Calculated properties

## D019 Ir3W in P6_3/mmc
r2SCAN+D3(BJ)-ATM results
electronic density of states near the Fermi level (within about 0.4 eV): 0.533 states/eV per atom

## ordered Hf0.5Zr0.5Ge in R-3m
WC results
electronic density of states near the Fermi level (within about 0.4 eV): 0.276 states/eV per atom